With RPBE//rev-vdW-DF2, we obtain for the reaction Ru(CH3)Cp(CO)2* → RuCp(CO)2* + CH3* on Ru(0001) precovered with 1.9 (Cp) per nm² (simulation cell of 1.59 nm² in the surface plane) (remark: the clean surface's value is doubtful) a change in apparent activation energy relative to the clean surface, both measured from the gas phase of 0.75 eV.

Calculations on the reaction N2H4* → 2 NH2* on Rh(211) precovered with 1.7 acac per nm² (1.78 nm² cell, acac: acetylacetonate) with r2SCAN+rVV10//rev-vdW-DF2 (remark: the same calculation in rev-vdW-DF2 missed its lab check on clean surfaces' barriers; the slab's lower magnetic state isn't used; the clean surface's cell may differ in width) yield a change in apparent activation energy relative to the clean surface, both measured from the gas phase of 0.04 eV.